Simulation summary

amorphous InGaZnO4, O atom (bonded to 1 In and 3 Zn; 3.77 Å from the defect) at an O vacancy (charge 0; the missing O was bonded to 1 In and 3 Zn; nearest metals Zn at 1.6 Å, Zn at 1.8 Å, In at 1.9 Å, Zn at 2.5 Å and Ga at 3.3 Å) / LAK on r2SCAN geometries (remark: such values missed their lab check; a learned potential made the glass) / ¹⁷O quadrupole coupling constant (C_Q): -2.30 MHz